MACE-MPA-0 (machine-learned potential) gives CaAg6Ge2 (P4/mmm, tetragonal) a C44 of 27.55 GPa, a ν_VRH of 0.362, a longitudinal acoustic velocity (polycrystalline average) of 3.496 km s⁻¹, a S-wave velocity of the polycrystalline material of 1.627 km s⁻¹ and a θ_D from elastic constants of 202.0 K. SevenNet-l3i5+D3(BJ) (machine-learned potential) gives MgCd4Te5 (R3m, rhombohedral) a C44 of 9.42 GPa, a ν_VRH of 0.372, a longitudinal acoustic velocity (polycrystalline average) of 3.152 km s⁻¹, a S-wave velocity of the polycrystalline material of 1.421 km s⁻¹ and a θ_D from elastic constants of 146.7 K. r2SCAN predicts that Fe2CoAlC (P4/mmm, tetragonal) (remark: doubtful) has a C44 of 48.61 GPa, an atomic orbital magnetic moment (most magnetic element) of 0.036 μB, a ν_VRH of 0.315, a longitudinal acoustic velocity (polycrystalline average) of 6.761 km s⁻¹, a S-wave velocity of the polycrystalline material of 3.513 km s⁻¹ and a θ_D from elastic constants of 529.8 K. PET-OMat-S (machine-learned potential) predicts that NbAu2Co (P4/mmm, tetragonal) (remark: doubtful: it relaxed to a cell whose proportions differ from the given one's by over 8%) has a C44 of 56.19 GPa and a ν_VRH of 0.437.